First-principles data

[r²SCAN molecular dynamics] uncovered Mo(110) substrate, one impact of a neutral 50 eV Ar atom, normal incidence, impact line 1.56 Å from one top Mo atom and 1.68 Å from another top Mo atom, slab at 0 K (remark: one trajectory, not a mean): maximum depth d_max of Ar below the topmost host atom (negative above it) = 0.89 Å, closest-approach distance r_min of the projectile to any molybdenum atom = 1.46 Å, maximum recoil energy Er,max of Mo slab atoms = 20.42 eV
[r²SCAN molecular dynamics] bare TiN(100), one impact of a neutral 50 eV Ar atom, incident at 55° from the normal, on a line that passes 1.89 Å from N at the top and 1.72 Å from Ti 0.2 Å below the top, slab at 0 K (remark: one trajectory, not a mean): maximum depth d_max of Ar below the topmost host atom (negative above it) = -0.95 Å, closest-approach distance r_min of the projectile to any nitrogen atom = 1.46 Å, closest-approach distance r_min of the projectile to any titanium atom = 1.93 Å, maximum recoil energy Er,max of Ti slab atoms = 2.72 eV, maximum recoil energy Er,max of N slab atoms = 9.73 eV
[r²SCAN molecular dynamics] rearranged a-Si3N4 + F + NH system, one impact of a neutral 35 eV Ar atom, polar angle 0°, aim 0.1 Å from highest Si, trajectory clearing F at 0.6 Å above the top by 0.69 Å and Si at 0.8 Å below the top by 0.10 Å, T_slab = 0 K (remark: one trajectory, not a mean; a learned potential made the glass): maximum depth d_max of Ar below the topmost host atom (negative above it) = -0.24 Å, closest-approach distance r_min of the projectile to any fluorine atom = 1.52 Å, closest-approach distance r_min of the projectile to any nitrogen atom = 1.95 Å, closest-approach distance r_min of the projectile to any silicon atom = 1.98 Å